DFT results

When trigonal NaY$_2$OF$_5$ (P3m1) is calculated with r2SCAN, the bulk modulus B is 73 GPa. We ran r2SCAN on orthorhombic nickel gallium nitride Ni$_5$Ga$_2$N (Cmmm) and found that its bulk modulus B is 196 GPa. We ran r2SCAN+rVV10 on cubic mercury tantalum oxide Hg$_2$Ta$_2$O$_7$ (Fd-3m) and found that its bulk modulus B is 181 GPa. We ran r2SCAN+U on tetragonal BaLaCuTiO$_6$ (P4/mmm) and found that its bulk modulus B is 163 GPa. We ran r2SCAN on triclinic barium titanium oxide Ba$_4$Ti$_{11}$O$_{26}$ (P1) and found that its bulk modulus B is 128 GPa. We ran r2SCAN+rVV10 on orthorhombic GdFeSc$_{30}$Te$_{16}$Se$_{32}$ (Fmm2) and found that its bulk modulus B is 48 GPa. We ran r2SCAN on tetragonal Sr$_2$ThIr$_8$PbGe$_6$Si$_2$ (P4mm) and found that its bulk modulus B is 130 GPa. We ran r2SCAN on triclinic HfTi$_3$GeSi$_7$ (P-1) and found that its bulk modulus B is 143 GPa. When Pb4HfTi3O12 (I4mm) is calculated with r2SCAN, the bulk modulus B is 87 GPa. We ran r2SCAN+U on monoclinic zinc molybdenum oxide ZnMo$_2$O$_4$ (C2/c) and found that its bulk modulus B is 149 GPa. We ran r2SCAN on rhombohedral Th(CN$_2$)$_2$ (R-3) and found that its bulk modulus B is 23 GPa. When tetragonal calcium yttrium selenide CaY$_2$Se$_4$ (I-42d) is calculated with r2SCAN+rVV10, the bulk modulus B is 64 GPa. When PdTa2O7 (C2/c) is calculated with r2SCAN, the bulk modulus B is 154 GPa. In the lab, SiC (phase not stated) shows a bulk modulus of 224 GPa. When trigonal silicon carbide (P-3m1) is calculated with r2SCAN+rVV10, the bulk modulus B is 225 GPa. When trigonal LaCrTeO$_6$ (P-31c) is calculated with r2SCAN, the bulk modulus B is 147 GPa. We ran r2SCAN on rhombohedral zinc arsenate (R3) and found that its bulk modulus B is 62 GPa. We ran r2SCAN on CaMg2F6 (P-31m) and found that its bulk modulus B is 82 GPa. When tetragonal intermetallic Ca$_4$LaPd$_{15}$ (P4/mmm) is calculated with r2SCAN, the bulk modulus B is 111 GPa. We ran r2SCAN+rVV10 on cubic cesium tin oxide Cs$_2$Sn$_2$O$_3$ (I2$_1$3) and found that its bulk modulus B is 26 GPa. We ran r2SCAN on NiRu2Al3 (P-3m1) and found that its bulk modulus B is 207 GPa. When triclinic Bi$_2$NbO$_5$Cl (P-1) is calculated with r2SCAN+D4, the bulk modulus B is 66 GPa. We ran r2SCAN on orthorhombic titanium zinc nitride Ti$_4$ZnN$_2$ (Cmcm) and found that its bulk modulus B is 193 GPa. When RbSc4Zr3N8 (P2/m) is calculated with r2SCAN, the bulk modulus B is 180 GPa. We ran r2SCAN+rVV10 on In4SnSe4 (I-4) and found that its bulk modulus B is 26 GPa.